Simulation summary

compound  space group  case  functional  result
Al$_{2}$B$_{4}$Cr$_{3}$Mn  #8  -  r2SCAN  atomic volume 9 Å³ per atom
LaLiSTe  #166  biaxially strained by +1.5% in the (10$\bar{1}$0) plane, cell otherwise fixed  PBEsol  ΔE vs. the undeformed cell 3.588 meV per atom; mean in-plane stress σ$_{∥}$ (positive = tensile) 1.389 GPa
I$_{2}$K$_{2}$LiORb  #107  -  PBEsol  minimum optical phonon frequency ω$_{min}$ at the Γ point (imaginary modes negative) -35.21 1/cm; orientationally averaged electronic relative permittivity ε$_{r}$,∞ 3.048; long-wavelength refractive index n$_{∞}$ averaged over polarisation directions 1.746
PdSeTe  #14  uniaxially strained by +0.8% along [010]  r2SCAN  computed bandgap energy 0.0 eV